Te–Cs pair (neutral atoms, isolated), spin treatment: unrestricted, state: lowest found
functional: scalar-relativistic r²SCAN
net number of unpaired spins (1 Å apart): 1
net number of unpaired spins (1.1 Å apart): 1
net number of unpaired spins (1.2 Å apart): 1
net number of unpaired spins (1.3 Å apart): 1
net number of unpaired spins (1.4 Å apart): 1
net number of unpaired spins (1.5 Å apart): 1

O–Cr pair (neutral atoms, isolated), spin treatment: unrestricted, state: lowest found
functional: scalar-relativistic Hartree-Fock
remark: unlike r2SCAN's
net number of unpaired spins (0.2 Å apart): 2
net number of unpaired spins (0.4 Å apart): 2
net number of unpaired spins (0.45 Å apart): 2
net number of unpaired spins (0.8 Å apart): 4
net number of unpaired spins (0.9 Å apart): 4
net number of unpaired spins (1 Å apart): 4